r2SCAN with HSE06 band edges + a hydrogenic model with r2SCAN's band mass gives K<sub>i</sub> in cubic SrTiO<sub>3</sub> (remark: a lower state may be missing; the host's gap is unsure) a transition level above valence band (+1/0) of 3.33 eV and a transition level below conduction band (+1/0) of 0.00 eV.
r2SCAN meta-GGA predicts that an O atom (bonded to 3 Ga; 2.89 Å from the defect) at an O vacancy holding one H (charge -1; as H on metal; the missing O was bonded to 2 In and 2 Ga; nearest metals In at 1.8 Å, Ga at 2.0 Å, In at 2.1 Å, Ga at 2.5 Å and Ga at 3.7 Å) in amorphous In-Ga-O with In:Ga = 1:2 (remark: such values missed their lab check; a learned potential made the glass; metals trap two of the electrons, and in HSE06 such forms are almost never as stable as charge +1) has a quadrupole coupling C_Q of ¹⁷O of 5.17 MHz and a field-gradient asymmetry η of 0.72.
harmonic transition-state theory on rev-vdW-DF2 predicts that the reaction NiCp(NO)* → Ni(Cp)* + NO* on Ni-terminated δ-Ni2Si(100) (axes b < a < c) precovered with 3.8 Cl per nm² (1.05 nm² cell) (remark: this method missed its lab check on clean surfaces' barriers; the layer rearranges into a higher form than its reference, and a lower one may exist; an adsorbate's ring lies on the surface, and has nearly left its metal; may be too fast, as any rise to the separated fragments isn't counted) has a log10 of the forward rate constant in s⁻¹ (200 °C) of 7.6, a log10 of the forward rate constant in s⁻¹ (300 °C) of 8.6 and a log10 of the forward rate constant in s⁻¹ (400 °C) of 9.4.
r2SCAN meta-GGA gives diffusion of the substitutional Nb–V_Al complex along the [1-10]-axis Σ3 (112) symmetric tilt grain boundary of IrAl (CsCl type) (remark: not checked against measurements; a path might leave an antisite behind) a migration barrier (along [1-10]) of 2.96 eV, a migration barrier in the easiest direction minus the bulk's of -0.93 eV and a migration barrier in the easiest direction minus the bulk's, plus the segregation energy of -1.43 eV.
PBEsol on r2SCAN geometries predicts that Y_Nb in a-NbN (mean value over the sites sampled) (remark: not checked against measurements; a learned potential made the glass; sites were chosen for an easy hop of the host's atom) has a binding energy to a neighbouring Nb vacancy (positive if they attract) of 0.45 eV, a barrier to hop into a neighbouring Nb vacancy of 0.69 eV and an activation energy of the vacancy hop relative to Nb's own (barrier difference less binding) of -1.29 eV.
B3LYP-D4/C-PCM predicts that the second transition state in the aqueous cleavage of the Al-Sb bond of AlCl2(H2O)-SbH2 (a cluster model of AlSb) by H3PO4 (3 further explicit waters, etchant at 1 mol/L, a path on which the metal first binds the new group; at this point: Al-Sb breaks and 2 H transfers) has a Al-Sb distance (bond to the leaving group) of 2.804 Å and a magnitude of the imaginary frequency of 1189 cm-1.
ωB97M(2) with measured sublimation enthalpies and rev-vdW-DF2's formation energy of the solid gives the reaction ScCp3(g) + 1/2 Si2H6(g) → ScSi(s) + 3 CpH(g) (remark: the same calculation in ωB97M-V missed its lab check) a reaction enthalpy at 298 K of 1.51 eV.
LAK on r2SCAN geometries gives an O atom (bonded to 2 Ga and 2 Zn; 2.94 Å from the defect) at an O vacancy (charge 0; the missing O was bonded to 1 In, 2 Ga and 1 Zn; nearest metals Ga at 1.5 Å, Zn at 1.8 Å, In at 2.3 Å, Ga at 2.8 Å and Zn at 3.1 Å) in amorphous 1:4:1 indium-gallium-zinc oxide (remark: such values missed their lab check; a learned potential made the glass) a quadrupole coupling C_Q of ¹⁷O of 4.36 MHz.
DD-PBE0 on HSE06 geometries predicts that N on P's site next to a vacancy of In in zinc-blende InP in F-43m (charge -2, spin 1/2, about Cs symmetry, nucleus: P with 4 In at 2.56 to 2.58 Å, 4.04 Å from the atom with the most spin) has a net spin on the atom (in its Voronoi cell) of 0.042 electrons.
TASK on r2SCAN geometries gives InN:Si (P6₃mc) with [Si] = 4.5×10²⁰ cm⁻³ (1.39% of In sites) (neutral dopants arranged periodically, fixed undoped r2SCAN cell, without spin-orbit interaction) (remark: not checked against measurements) a Fermi level above the conduction band edge of 1.164 eV.
ωB97M-V/SMD//B3LYP-D4 with 12 explicit outer waters plus a DLPNO-CCSD(T) correction found without them gives the formation of [TeO<sub>2</sub>(C<sub>2</sub>H<sub>3</sub>O<sub>2</sub>)(OH)<sub>3</sub>]²⁻(aq) and H⁺(aq) from [TeO(C<sub>2</sub>H<sub>3</sub>O<sub>2</sub>)(OH)<sub>4</sub>]⁻(aq) (ligand, in any protonation state: acetate) (remark: the same calculation in ωB97M-V/SMD missed its lab check; the method's mean absolute error on like measurements is 1.9 log units) a pKa at 25 °C of 9.7.
r2SCAN on HSE06 geometries predicts that the C<sub>O</sub>-Ge<sub>Zr</sub> associate in baddeleyite (ZrO<sub>2</sub>) (charge +1, spin 1/2, on the O site with 4 Zr at a mean 2.21 Å, about C1 symmetry, nucleus: O with 3 Zr at 2.09 to 2.18 Å, 2.73 Å from the atom with the most spin) (remark: this charge is never the stable one) has a quadrupole coupling eQVzz/h of ¹⁷O of -1.21 MHz and a net spin on the atom (in its Voronoi cell) of 0.020 electrons.
HSE06+D3(BJ)//r2SCAN+rVV10 predicts that In_6/β-Si<sub>3</sub>N<sub>4</sub>(10-10) with surface NH<sub>2</sub> and NH densities of 4.5 and 4.5 nm⁻², respectively (no chemical reaction with the support) (remark: the same calculation in r2SCAN+rVV10 missed its lab check; the flat form may be barely stable, or a saddle; the flat form isn't level) has an energy of the heaped or upright form less the flat-lying form of -0.67 eV.
r2SCAN+rVV10//rev-vdW-DF2 gives the reaction Al(CH3)2Cl* → Al(CH3)Cl* + CH3* on Al-terminated RuAl(100) precovered with 14.9 Al per nm² (1.07 nm² cell) (remark: the same calculation in rev-vdW-DF2 missed its lab check on clean surfaces' barriers; the barrier may be too high, as the path starts above the reactants' lowest state; the layer is metastable; no saddle was found on the path) an energy of the proposed path's top above the adsorbed reactant of 0.27 eV, an energy of the proposed path's top relative to the gas-phase reactant of -1.14 eV and an energy of the proposed path's top less that on the clean surface, both relative to the gas of -0.38 eV.
r2SCAN+rVV10 predicts that the ligand transfer F* + AlCl(CH3)2 → CH3* + AlFCl(CH3), which hands CH3 to a top Al atom (originally bonded to 2 O and 2 F; already with 1 CH3 in place of as many F) on α-Al<sub>2</sub>O<sub>3</sub>(0001) slab with a fluorinated surface holding 10.2 F per nm² (A = 1.37 nm² per surface cell) (remark: the saddle may be that of another motion; the starting surface has a lower form) has a Bader charge of the reacting F atom at the transition state of -0.94 e and a Bader charge of the reacting C atom at the transition state of -0.63 e.
HSE06//r2SCAN+rVV10 gives the reaction 1/2 I2(g) → I(surface) on originally adsorbate-free Si(100) with buckled dimer rows in p(2×2) order, with 8.5 I nm⁻² added by adsorption (A = 1.18 nm² per surface cell) (remark: r2SCAN+rVV10 missed its lab check on metals; a rebuilt layer, which a real surface needn't reach) a mean reaction energy (from zero up to this coverage) of -1.19 eV and a mean reaction energy (from 6.8 per nm² up to this coverage) of 0.74 eV.
LAK on r2SCAN geometries predicts that an O atom (bonded to 1 In, 1 Ga and 1 Zn; 3.82 Å from the defect) at interstitial H (charge +1; as a hydroxyl; nearest metals In at 2.4 Å, In at 2.6 Å, Ga at 3.0 Å, In at 3.1 Å and In at 3.3 Å) in amorphous 3:2:1 indium-gallium-zinc oxide (remark: such values missed their lab check; a learned potential made the glass) has a quadrupole coupling C_Q of ¹⁷O of 3.39 MHz.
r2SCAN meta-GGA gives Na on Mg's site next to a vacancy of O in MgO in Fm-3m (charge +1) (remark: such values missed their lab check) an initial-state O 1s binding-energy shift from the perfect crystal (mean over 4 atoms 2.4 Å from the defect's centre) of 0.09 eV, an initial-state O 1s binding-energy shift from the perfect crystal (mean over 4 atoms 3.1 Å from the defect's centre) of 0.70 eV, an initial-state O 1s binding-energy shift from the perfect crystal (one atom 3.2 Å from the defect's centre) of -0.20 eV and an initial-state O 1s binding-energy shift from the perfect crystal (mean over 4 atoms 3.7 Å from the defect's centre) of 0.70 eV.
r2SCAN on r2SCAN+rVV10 geometries gives a C atom (bonded to H and 2 C; C-C 1.38 to 1.43 Å) of intact adsorbed Ru(EtCp)2 on buckled-dimer Si<sub>0.5</sub>Ge<sub>0.5</sub>(100)p(2×2) surface without adsorbates (surface coverage 0.82 nm⁻²) (remark: one random arrangement of the alloy; partly dissociated, with a bond stretched by over 18%) a Bader charge of C (ground state) of 0.01 e.
r2SCAN meta-GGA predicts that one additional F atom incorporated in an amorphous Ru<sub>37</sub>Ta<sub>37</sub>N<sub>26</sub> matrix (average over simulation cells) (remark: not checked against measurements; a most stable site has a host atom moved to another place, and a lower one may have been missed; a learned potential made the glass) has a zero-point correction to the solution energy at the most stable site (from F2 gas) of 0.03 eV and a zero-point correction to the activation energy of diffusion of -0.01 eV.
r2SCAN meta-GGA gives a Ga atom (bonded to 5 O; 2.91 Å from the defect) at interstitial H (charge +1; as a hydroxyl; nearest metals In at 2.5 Å, In at 2.7 Å, Ga at 2.7 Å, In at 2.7 Å and In at 2.9 Å) in amorphous In-Ga-O with In:Ga = 2:1 (remark: not checked against measurements; a learned potential made the glass; without the cell's charged background, about 0.2 eV higher per unit of positive charge; with the core hole its sign may differ) an initial-state Ga 1s binding-energy shift (relative to its element's mean in the defect-free film) of 0.05 eV and an initial-state Ga 1s binding-energy shift (relative to the same atom without the defect) of 0.16 eV.
r2SCAN+rVV10 gives the reaction 1/2 N2(g) → N(surface) on Ag(111) surface carrying 13.9 adsorbed nitrogen atoms per nm², with no termination before adsorption (A = 0.86 nm² per surface cell) (remark: this method missed its lab check; a rebuilt layer, which a real surface needn't reach; the slab may be too thin) a mean reaction energy (from zero up to this coverage) of 2.60 eV and a mean reaction energy (from 10.4 per nm² up to this coverage) of 2.97 eV.
HSE06 hybrid DFT gives the La<sub>Hf</sub>-W<sub>Hf</sub> associate in monoclinic HfO<sub>2</sub> (lowest-energy configuration for each charge state) (remark: not checked against measurements) a transition level above valence band (0/-1) of 3.73 eV, a pressure coefficient of the transition level's height above the valence band (0/-1) of 19 meV/GPa and a pressure coefficient of the transition level's depth below the conduction band (0/-1) of -19 meV/GPa.
r2SCAN+rVV10//rev-vdW-DF2 gives atomic H adsorbed on Al-terminated γ-TiAl(110) precovered with 4.4 N(CH3)2 per nm² (lateral cell area: 1.37 nm²) (remark: the same calculation in rev-vdW-DF2 missed its lab check on clean surfaces; the slab's lower magnetic state isn't used) a formation energy (against H2(g)) of -0.90 eV and a change in adsorption energy from the clean surface (positive if weaker) of -0.26 eV.
r2SCAN meta-GGA gives an O atom (bonded to 2 Ga and 1 Zn at 1.81 to 2.02 Å) in amorphous Ga-Zn-O with Ga:Zn = 2:1 (pristine, quenched model 3) (remark: such values missed their lab check; a learned potential made the glass) a quadrupole coupling C_Q of ¹⁷O of 5.13 MHz and a field-gradient asymmetry η of 0.21.
transition-state theory on r2SCAN+rVV10 gives the reaction SiH2Cl2(g) + H* → SiH2Cl* + HCl(g) (exchange with a surface group; the molecule's Cl atom bonds to the surface group's H atom, and the rest of the molecule stays on the surface) at a surface In atom on H-terminated InN(0001) (H-covered to 0.75 monolayer, 1.30 nm² periodic surface cell) (remark: not checked against measurements; other bonds change too; the products lie above the transition state) a log10 of the rate of crossing the barrier in s⁻¹ (from the gas at 1 Torr, per free site, 400 °C) of 0.8, a log10 of the rate of crossing the barrier in s⁻¹ (from the gas at 1 Torr, per free site, 550 °C) of 1.0 and a log10 of the rate of crossing the barrier in s⁻¹ (from the gas at 1 Torr, per free site, 700 °C) of 1.2.
rev-vdW-DF2 predicts that SiH<sub>2</sub>I<sub>2</sub> adsorbed on a silicon-terminated Mo<sub>3</sub>Si(110) slab precovered with 7.4 bromine atoms per nm² (lateral cell area: 1.35 nm²) has a longest I-Si bond length within the adsorbate of 2.46 Å and a longest Si-H bond length within the adsorbate of 1.49 Å.
PBE0-D4//rev-vdW-DF2 gives solid Fe(C16H21N) (C16H21N has SMILES CCCCN(Cc1ccc[cH-]1)C[c-]1cccc1) (molecular crystal, space group P21/c, 4 formula units per primitive cell) (remark: the same calculation in rev-vdW-DF2 missed its lab check on differences between like compounds) a static sublimation energy (no vibrations) of 99.1 kJ/mol, a sublimation enthalpy at 298 K (estimated as the static energy minus 2RT) of 94.1 kJ/mol and a D4 dispersion part of the static sublimation energy of 105.6 kJ/mol.
r2SCAN+rVV10 predicts that the band of the O-H stretch of weakly hydrogen-bonded OH bonded to Si (the 3rd highest in wavenumber of 3 such; one mode per cell) at the reacting site after the step O-H* + HfI4 → O-HfI3* + HI on α-cristobalite SiO2(101) with 4.9 single silanols per nm² (1.6 nm² cell) (remark: such values missed their lab check in r2SCAN+rVV10; the product may have lower forms) has a harmonic wavenumber of 3616 cm-1 and a harmonic wavenumber with D in place of H of 2634 cm-1.
r2SCAN meta-GGA predicts that polar Pca21 ZrO<sub>2</sub> containing 12.5 Al atoms per 100 cation sites and 3.12 compensating vacancies per 100 O sites (dopants successively filling adjacent cation sheets normal to [001]) (unstrained Zr<sub>28</sub>Al<sub>4</sub>O<sub>62</sub> supercell) (remark: not checked against measurements; the polar phase is strongly distorted) has a mean optical permittivity of 4.76.
r2SCAN on HSE06 geometries predicts that the B<sub>Al</sub>-O<sub>N</sub> associate in AlN (charge 0, spin 1/2, about Cs symmetry, nucleus: Al with 4 N at 1.87 to 1.92 Å, 3.09 Å from the atom with the most spin, mean of 2 alike) (remark: the isotropic part lacks core polarization) has an isotropic ²⁷Al hyperfine coupling a of 16.3 MHz and an axial ²⁷Al hyperfine coupling b (A∥ = a + 2b) of 1.22 MHz.
DFT (PBEsol) gives the band of the antisymmetric deformation of CH3 bonded to C (2 modes per cell) at the reacting site after the step EtSH → SEt* + H* (EtSH dissociates at a bond to H) on bare tungsten (110) substrate (A<sub>cell</sub> = 1.1 nm²) (remark: such values missed their lab check in r2SCAN+rVV10; the product may have lower forms) a harmonic wavenumber (intensity-weighted mean) of 1413 cm-1.